DFT results

We ran r²SCAN on BaAu10In2 in Fmmm, no. 69 and found that its average net Bader charge per Ba atom is 1.40 e, its average net Bader charge per Au atom is -0.29 e and its average net Bader charge per In atom is 0.75 e.